According to SevenNet-l3i5+D3(BJ) (machine-learned potential), CuRhF6 (P-31c) has a bulk modulus K of 38 GPa.

According to PET-OMAD-S (machine-learned potential), Mo3GeSi5 (Imm2, no. 44) has a bulk modulus K of 196 GPa.

According to PET-OMat-S (machine-learned potential), Hf5TiMo2N8 (P2/m, no. 10) has a bulk modulus K of 270 GPa.

At the PET-OMat-S (machine-learned potential) level, Rb4ZrTiSb4 (I222, no. 23) shows a bulk modulus K of 16 GPa.

At the PBEsol level, Ti5Ru6Sb (Immm, no. 71) shows a bulk modulus K of 234 GPa.

At the PET-OMat-S (machine-learned potential) level, MoCrAs2P2 (Cm) shows a bulk modulus K of 139 GPa.

According to PBEsol, Sr3Au2Pb4 (C2/m, no. 12) has a bulk modulus K of 42 GPa.

At the PET-OMAD-S+D3(BJ) (machine-learned potential) level, Ca2ZnNAs (P21/m, no. 11) shows a bulk modulus K of 68 GPa.

At the PET-OMAD-S (machine-learned potential) level, Ag4Cd2Si2SeSTe6 (P1, no. 1) shows a bulk modulus K of 47 GPa.

According to PBEsol, Zr4Au4AlGa3 (P-43m, no. 215) has a bulk modulus K of 130 GPa.

At the PET-MAD-S 1.6 (machine-learned potential) level, MgHg3S3Se (R3m, no. 160) shows a bulk modulus K of 53 GPa.

According to PBEsol, InAl3As2Sb2 (Cm, no. 8) has a bulk modulus K of 58 GPa.

According to PBEsol, Ni2CuIn2 (P3m1, no. 156) has a bulk modulus K of 123 GPa.

According to r2SCAN, Fe3Si (Fm-3m) (remark: doubtful) has a bulk modulus K of 180 GPa.

According to SevenNet-l3i5 (machine-learned potential), Cr2CoB2 (P4/mbm, no. 127) has a bulk modulus K of 291 GPa.

At the PBEsol level, Au3In3BiSb2 (P3m1, no. 156) shows a bulk modulus K of 76 GPa.